First-principles data

Task: estimate the r²SCAN+D3(BJ) result for a sheet of NbTe2 [P-6m2] (1 layer).
Answer: calculated band gap E_g 0.00 eV
Experimentally, bulk NbTe2 (C2/m) has a band gap of 0 eV (a metal, no gap).

Task: estimate the DFT-HSE06 result for a Ta-for-Sn substitution in monoclinic Hf2SnGeO8 [Pm, No. 6] (on 1 of 4 sublattice sites).
Answer: substitutional energy -2.79 eV

Q: What does DFT-HSE06 give for an Au-for-Pd substitution (next to 2 Cr, 8 Pd and 2 Zn) in orthorhombic CrPd6Zn [Pmmm, No. 47] (on 1 of 24 sublattice sites) (remark: doubtful)?
A: The substitutional energy is 0.01 eV.

Q: What does DFT-PBEsol give for trigonal SrAg2Te2 [P-3m1, No. 164]?
A: The calculated max. energy gap near E_F is 0.821 eV and the calculated E_gap (HOMO-LUMO) is 0.821 eV.